DFT results

Task: estimate the DFT-r2SCAN result for La$_2$O$_9$SiTi$_2$ [C2/m].
Answer: effective mass of electrons 2.50 m_e

Task: estimate the r²SCAN+rVV10 result for C$_4$H$_3$N$_3$O [Pna2$_1$].
Answer: effective mass of electrons 3.50 m_e

Task: estimate the DFT-r2SCAN result for RbCaZrF7 [Cmcm].
Answer: effective mass of electrons 16.00 m_e

Task: estimate the r²SCAN+U result for CsO$_8$S$_2$V [R$\bar{3}$].
Answer: effective mass of electrons 7.00 m_e

Task: estimate the r²SCAN+U+rVV10 result for LiFe$_2$Cl$_6$ (lithium iron chloride) [C2].
Answer: effective mass of electrons 21.00 m_e

Task: estimate the r²SCAN+rVV10 result for molybdenum(VI) nitride trichloride [P$\bar{1}$].
Answer: effective mass of electrons 9.70 m_e

Q: What does r²SCAN+rVV10 give for Cl$_6$HRbRu [P$\bar{1}$]?
A: The effective mass of electrons is 8.90 m_e.

Q: What does r²SCAN+rVV10 give for Pb(SeH)Br [C2/m]?
A: The effective mass of electrons is 0.56 m_e.